Calculated properties

Ag24OS7F8 (R3) by evGW0 -> theoretical band gap 1.17 eV
CdIn2GeAs4 (I-42m) by r2SCAN+rVV10 -> bulk modulus 62 GPa